Calculated properties

Compound, Space group, System, experiment, Theory, Result
Fe2CoPt, P4mm, -, -, PBEsol, crystal density 12.48 g/cm3; average nearest-neighbor distance 2.497 angstrom; cell length a 2.698 angstrom; length of lattice vector c 20.05 angstrom; mean Pt-site bond distance (CN = 14) 2.787 angstrom
SnGeSe2, P4/mmm, -, -, r2SCAN, crystal density 5.841 g/cm3; average nearest-neighbor distance 2.916 angstrom; cell length a 4.126 angstrom; length of lattice vector c 5.833 angstrom; mean Se-site bond distance (CN = 6) 2.917 angstrom
CsInCl3, P63/mmc, -, -, PBE, crystal density 3.423 g/cm3; average nearest-neighbor distance 2.996 angstrom; cell length a 7.585 angstrom; length of lattice vector c 6.895 angstrom; mean In-site bond distance (CN = 6) 2.797 angstrom
NbO2, I41/amd, -, NbO2 (I41/a): density = 5.9 g/cm³ (X-ray), PBEsol, crystal density 5.943 g/cm3; average nearest-neighbor distance 2.001 angstrom; cell length a 4.002 angstrom; length of lattice vector c 8.715 angstrom; mean Nb-site bond distance (CN = 6) 2.047 angstrom
HfTiSn2O8, I-42m, -, -, PBEsol, crystal density 7.488 g/cm3; average nearest-neighbor distance 1.959 angstrom; cell length a 4.971 angstrom; length of lattice vector c 10.62 angstrom; mean Sn-site bond distance (CN = 4) 2.021 angstrom
Mg6S5Se, P3m1, -, -, PBEsol, crystal density 2.307 g/cm3; average nearest-neighbor distance 2.454 angstrom; cell length a 4.033 angstrom; length of lattice vector c 19.68 angstrom; mean Mg-site bond distance (CN = 4) 2.467 angstrom
Ga2YBN4, Cm, -, -, PBEsol, crystal density 5.405 g/cm3; average nearest-neighbor distance 1.794 angstrom; cell length a 11.63 angstrom; cell length b 3.144 angstrom; length of lattice vector c 5.479 angstrom; interaxial angle β in the conventional cell 115.2 deg
Hg2STe, Pmmn, -, -, PBEsol, crystal density 9.810 g/cm3; average nearest-neighbor distance 2.751 angstrom; cell length a 3.978 angstrom; cell length b 5.843 angstrom; length of lattice vector c 8.168 angstrom; mean Hg-site bond distance (CN = 6) 2.878 angstrom
half-Heusler MgCuBi, -, (110) in-plane biaxial strain of +2.25%, -, PBEsol, crystal density 7.546 g/cm3; average nearest-neighbor distance 2.746 angstrom; d_min(Bi–first shell) 2.745 angstrom; longest center-to-vertex distance in the Bi coordination polyhedron 2.793 angstrom; lattice strain Δd/d0 of the (110) planes -1.738 %
LuNi4Sn, F-43m, (001) in-plane biaxial strain of +0.5%, -, PBEsol, crystal density 10.68 g/cm3; average nearest-neighbor distance 2.569 angstrom; d_min(Ni–first shell) 2.430 angstrom; longest center-to-vertex distance in the Ni coordination polyhedron 2.451 angstrom; lattice strain Δd/d0 of the (001) planes -0.588 %
In6AsSb5, P3m1, -, -, LDA, crystal density 5.819 g/cm3; average nearest-neighbor distance 2.749 angstrom; cell length a 4.522 angstrom; length of lattice vector c 22.11 angstrom; mean In-site bond distance (CN = 4) 2.769 angstrom
fluorite-type SnO2, Fm-3m, -, "SnO2 (cassiterite, P42/mnm): density = 6.993 g/cm³", PBE, crystal density 7.321 g/cm3; average nearest-neighbor distance 2.231 angstrom; cell length a 5.152 angstrom; mean Sn-site bond distance (CN = 8) 2.231 angstrom
HfTiSi2O8, I-4m2, -, -, PBE, crystal density 5.409 g/cm3; average nearest-neighbor distance 1.710 angstrom; cell length a 6.501 angstrom; length of lattice vector c 5.964 angstrom; mean Ti-site bond distance (CN = 8) 2.138 angstrom
PdFe, R-3m, -, -, PBEsol, crystal density 10.19 g/cm3; average nearest-neighbor distance 2.642 angstrom; cell length a 2.668 angstrom; length of lattice vector c 12.88 angstrom; mean Pd-site bond distance (CN = 12) 2.655 angstrom
Pb2CGe, P-4m2, -, -, PBE, crystal density 7.945 g/cm3; average nearest-neighbor distance 2.496 angstrom; cell length a 4.062 angstrom; mean Pb-site bond distance (CN = 2) 2.408 angstrom
manganese(II) telluride, Fm-3m, under 3 GPa pressure, "MnTe (hexagonal, P63/mmc) at ambient pressure: density = 6 g/cm³ (298 K)", PBE, crystal density 6.709 g/cm3; average nearest-neighbor distance 2.827 angstrom; min. NN distance for Mn 2.827 angstrom
Sr3Pb3Nb4S16, C2/m, -, -, PBEsol, crystal density 4.269 g/cm3; average nearest-neighbor distance 2.400 angstrom; cell length a 17.27 angstrom; cell length b 6.774 angstrom; length of lattice vector c 12.59 angstrom; interaxial angle β in the conventional cell 111.0 deg
PbSi2, P3m1, -, -, r2SCAN, crystal density 5.646 g/cm3; average nearest-neighbor distance 2.517 angstrom; cell length a 3.867 angstrom; length of lattice vector c 23.93 angstrom; mean Pb-site bond distance (CN = 4) 3.163 angstrom
K2AgInBr6, Fm-3m, -, -, PBEsol, crystal density 4.086 g/cm3; average nearest-neighbor distance 2.914 angstrom; cell length a 10.82 angstrom; mean K-site bond distance (CN = 12) 3.827 angstrom
Ge3NbO8, P-4m2, -, -, PBEsol, crystal density 5.989 g/cm3; average nearest-neighbor distance 1.881 angstrom; cell length a 3.359 angstrom; length of lattice vector c 10.78 angstrom; mean Ge-site bond distance (CN = 4) 1.888 angstrom
SiGe, P63/mmc, -, -, PBE, crystal density 4.572 g/cm3; average nearest-neighbor distance 2.636 angstrom; cell length a 3.781 angstrom; length of lattice vector c 5.909 angstrom; mean Si-site bond distance (CN = 6) 2.636 angstrom
TiCoAgAl, P4mm, -, -, PBE, crystal density 6.850 g/cm3; average nearest-neighbor distance 2.579 angstrom; cell length a 2.874 angstrom; length of lattice vector c 7.091 angstrom; mean Ag-site bond distance (CN = 14) 2.982 angstrom
Ba6N2PSb, P4/mmm, -, -, PBEsol, crystal density 5.239 g/cm3; average nearest-neighbor distance 2.925 angstrom; cell length a 5.421 angstrom; length of lattice vector c 10.84 angstrom; mean Ba-site bond distance (CN = 2) 2.710 angstrom
B2 CoFe, -, -, "density = 8.2 g/cm³ (wairauite), a = 2.856 Å (wairauite)", PBEsol, crystal density 8.584 g/cm3; average nearest-neighbor distance 2.434 angstrom; cell length a 2.811 angstrom; mean Fe-site bond distance (CN = 12) 2.560 angstrom